Calculations on a short-circuited Ir(111)/Hf0.5Zr0.5O2(001)/Ir(111) capacitor with a polar Pca2_1 film (8-cation-layer film, cation-ordered, fcc Ir electrodes strained to the film's lattice, monodomain, sharp interfaces, polarization referenced to the cubic fluorite phase) with PBEsol on r2SCAN+rVV10 geometries (remark: the same calculation in HSE06 missed its lab check; the electrode is strained by up to 6.7%) yield a p-type SBH (polarization into the interface) of 1.24 eV.